We ran rSCAN on Y₂CuAgC (P4/mmm) and found that its mean density of states in a window of roughly ±0.4 eV centred on EF is 0.638 states/eV per atom.
When RhNiCu₂ (Pmm2) is calculated with GGA-PBEsol, the mean density of states in a window of roughly ±0.4 eV centred on EF is 1.159 states/eV per atom, the degree of spin polarisation around EF is -13.20 %, the highest Γ-point phonon frequency of the simulation cell is 281.4 1/cm and the largest atomic spin magnetic moment is 0.357 μB.
When Sr₂AgSn (C2) is calculated with optB88-vdW, the mean density of states in a window of roughly ±0.4 eV centred on EF is 0.743 states/eV per atom.
We ran HSE on L12 Ni₃Sn (Pm3̄m) and found that its mean density of states in a window of roughly ±0.4 eV centred on EF is 0.508 states/eV per atom.